Calculations on Sm2BiO2 [No. 139] with r2SCAN+rVV10 (remark: 4f moments left out) yield a magnetic moment of 0.00 μB/atom.
Calculations on BaPd2Au3 [P6/mmm] with r2SCAN meta-GGA yield a magnetic moment of 0.00 μB/atom.
With r2SCAN+rVV10, we obtain for Hf6Cu7Zn16 [No. 225] a magnetic moment of 0.00 μB/atom.
With r2SCAN+rVV10, we obtain for ZrMo31S64 [P-6m2] a magnetic moment of 0.00 μB/atom.
Calculations on La8Sc7CrO24 [No. 2] with HSE06 hybrid DFT (remark: the magnetic order is undecided) yield a magnetic moment of 0.07 μB/atom.
With r2SCAN+U+rVV10, we obtain for TlCu(SO4)(OH) [No. 11] (remark: the magnetic order is undecided) a magnetic moment of 0.11 μB/atom.
With r2SCAN+rVV10, we obtain for KTl4Se2I [No. 140] a magnetic moment of 0.00 μB/atom.
Calculations on Hf3OsCu2 [No. 123] with r2SCAN meta-GGA yield a magnetic moment of 0.00 μB/atom.
Calculations on Zn2Ni3SbO8 [R-3m] with r2SCAN meta-GGA yield a magnetic moment of 0.00 μB/atom.
With r2SCAN+rVV10, we obtain for Sc2SnSb [Cmcm] a magnetic moment of 0.00 μB/atom.
Calculations on Mn5Si2 [No. 92] with r2SCAN meta-GGA (remark: the magnetic order is undecided) yield a magnetic moment of 0.14 μB/atom.
Calculations on Tc3Fe13 [No. 38] with r2SCAN meta-GGA yield a magnetic moment of 2.05 μB/atom.
Calculations on Ag2AuSbS4 [No. 121] with HSE06 hybrid DFT yield a magnetic moment of 0.00 μB/atom.
Calculations on Pt6ZnIn [Fm-3m] with r2SCAN meta-GGA yield a magnetic moment of 0.00 μB/atom.
With r2SCAN+rVV10, we obtain for SrV2O5 [No. 59] a magnetic moment of 0.00 μB/atom.
With HSE06 hybrid DFT, we obtain for LaNb7O12 [No. 14] a magnetic moment of 0.00 μB/atom.
With r2SCAN meta-GGA, we obtain for PdSi15B8P8 [No. 5] a magnetic moment of 0.00 μB/atom.
With r2SCAN meta-GGA, we obtain for GdIrCu [No. 62] (remark: the magnetic order is undecided) a magnetic moment of 2.37 μB/atom.
Calculations on AgMo7Se16 [No. 8] with r2SCAN+rVV10 yield a magnetic moment of 0.00 μB/atom.
Calculations on CaRhTeO6 [P312] with r2SCAN+rVV10 (remark: the magnetic order is undecided) yield a magnetic moment of 0.11 μB/atom.
Calculations on Mn6CuGeN2 [No. 123] with r2SCAN meta-GGA (remark: the magnetic order is undecided) yield a magnetic moment of 0.01 μB/atom.
With r2SCAN meta-GGA, we obtain for SrAl5 [No. 191] a magnetic moment of 0.00 μB/atom.
Calculations on Zr7Pd16InGa8 [Fm-3m] with DFT (PBEsol) yield a magnetic moment of 0.00 μB/atom.
Calculations on Nd3ZnN [No. 62] with r2SCAN meta-GGA (remark: 4f moments left out) yield a magnetic moment of 0.00 μB/atom.
Calculations on Pb5Zr4TiO15 [No. 8] with r2SCAN+rVV10 yield a magnetic moment of 0.00 μB/atom.
Calculations on Na2InBi2 [No. 12] with r2SCAN+rVV10 yield a magnetic moment of 0.00 μB/atom.
With r2SCAN meta-GGA, we obtain for antiperovskite Mn3InN a magnetic moment of 0.70 μB/atom. When it is measured, the saturation moment per atom is 0.618 μB (perovskite, ferromagnetic, per Mn atom).
With r2SCAN meta-GGA, we obtain for HfCoGe2 [P4/nmm] a magnetic moment of 0.00 μB/atom.
Calculations on CsBa2Nb3O10 [No. 123] with r2SCAN meta-GGA yield a magnetic moment of 0.00 μB/atom.
Calculations on Ra3Er2O5Br2 [I4/mmm] with r2SCAN meta-GGA (remark: 4f moments left out) yield a magnetic moment of 0.00 μB/atom.
Calculations on Ra4In6O13 [No. 45] with HSE06 hybrid DFT yield a magnetic moment of 0.00 μB/atom.
With optB86b-vdW, we obtain for chalcopyrite BeGeAs2 a magnetic moment of 0.00 μB/atom.